Computed values

| Crystal | Space group | Case | Method | Remark | Result |
|---|---|---|---|---|---|
| Rh3IrS6 | P-1 | temperature: 300 | Boltzmann equation in r2SCAN+rVV10 | - | lattice thermal conductivity (κ<sub>xx</sub> + κ<sub>yy</sub> + κ<sub>zz</sub>)/3 at room temperature (r2SCAN, BTE) 21.18 W/(m K); minimum over directions of the lattice thermal conductivity κ<sub>l</sub> at room temperature from r2SCAN Boltzmann transport 17.47 W/(m K); max-to-min anisotropy ratio of the phonon thermal conductivity at room temperature from r²SCAN BTE calculations 1.41; mean relative spectral width of the phonon modes at room temperature from Boltzmann transport theory at the r²SCAN level 0.36 %; Wigner coherence term as a fraction of the total lattice thermal conductivity at room temperature (r2SCAN, Boltzmann transport) 0.69 % |
| TlSe-type TlInS2 | I4/mcm | temperature: 300 | Boltzmann equation in r2SCAN+rVV10 | - | lattice thermal conductivity (κ<sub>xx</sub> + κ<sub>yy</sub> + κ<sub>zz</sub>)/3 at room temperature (r2SCAN, BTE) 0.98 W/(m K); minimum over directions of the lattice thermal conductivity κ<sub>l</sub> at room temperature from r2SCAN Boltzmann transport 0.40 W/(m K); max-to-min anisotropy ratio of the phonon thermal conductivity at room temperature from r²SCAN BTE calculations 5.35; mean relative spectral width of the phonon modes at room temperature from Boltzmann transport theory at the r²SCAN level 7.60 %; Wigner coherence term as a fraction of the total lattice thermal conductivity at room temperature (r2SCAN, Boltzmann transport) 12.58 % |
| hexagonal VSi<sub>2</sub>N<sub>4</sub> | P6<sub>3</sub>/mmc | temperature: 300 | Boltzmann equation in r2SCAN+rVV10 | without scattering by spins | lattice thermal conductivity (κ<sub>xx</sub> + κ<sub>yy</sub> + κ<sub>zz</sub>)/3 at room temperature (r2SCAN, BTE) 129.44 W/(m K); lowest directional κ<sub>L</sub> at room temperature (r2SCAN+vdW) 9.60 W/(m K); max-to-min anisotropy ratio of the phonon thermal conductivity at room temperature from r²SCAN BTE calculations 19.72 |
| tetragonal ordered BeTe<sub>0.5</sub>Se<sub>0.5</sub> | P-4m2 | temperature: 300, grain: 20 | Boltzmann equation in r2SCAN+rVV10 | - | lattice thermal conductivity (κ<sub>xx</sub> + κ<sub>yy</sub> + κ<sub>zz</sub>)/3 at room temperature (r2SCAN, BTE) 49.69 W/(m K); minimum over directions of the lattice thermal conductivity κ<sub>l</sub> at room temperature from r2SCAN Boltzmann transport 40.94 W/(m K); max-to-min anisotropy ratio of the phonon thermal conductivity at room temperature from r²SCAN BTE calculations 1.32; mean relative spectral width of the phonon modes at room temperature from Boltzmann transport theory at the r²SCAN level 0.29 %; Wigner coherence term as a fraction of the total lattice thermal conductivity at room temperature (r2SCAN, Boltzmann transport) 0.09 %; average κ<sub>lat</sub> (r2SCAN+vdW, 300 K, grain size 20 nm) 7.8 W/(m K) |